DFT results

compound & symmetry & case & method & HSE06+TS lattice energy [kJ/mol] \\
\hline
Sb(BF4)F4 & Cmcm & scheme: MBD-FI, parts: molecules & HSE06+TS (on r²SCAN+rVV10's structures) & 41.4 \\